[PBEsol] BeCu₂SnSeS₃ (P1) (remark: without LO-TO splitting): maximum zone-center phonon frequency (no LO-TO splitting) = 518 cm^-1
[DD-RSH-CAM] Al₅P₄As (I4̄m2): computed minimum direct band gap = 2.532 eV
[r2SCAN] MnNi₃Ga₂ (P3̄m1), biaxially strained by -0.75% in the (0001) plane: average DOS within approximately ±0.2 eV of the Fermi level = 0.585 states/eV per atom, spin polarization P close to the Fermi level = -28.80 %, highest spin magnetic moment among all atomic sites = 3.785 μ_B, strain energy per atom = 1.521 meV atom⁻¹, mean biaxial stress (tension positive) = -2.771 GPa
[PBEsol] SnHg₂TeSSe (P2₁), pressurized to 2 GPa: cell volume per atom = 23.9 Å³/atom
[PBEsol] AuBiO₄ (I4̄) (remark: doubtful: two programs disagree under PBEsol): computed energy band gap = 0.11 eV
[r2SCAN+D3(BJ)] Ta₂NbVS₈ (Pmm2): average DOS within approximately ±0.4 eV of the Fermi level = 0.299 states/eV per atom, spin polarization P close to the Fermi level = -32.95 %, highest spin magnetic moment among all atomic sites = 1.340 μ_B
[HSE06] KAgPtF₆ (P312), cell parameters taken from RbAgPtF₆: computed energy band gap = 4.20 eV
[HSE06] MnCo (Pm3̄m), (110)-plane biaxial strain: +3.6%, cell clamped out of plane (remark: doubtful): strain energy per atom = 13.77 meV atom⁻¹, mean biaxial stress (tension positive) = 5.806 GPa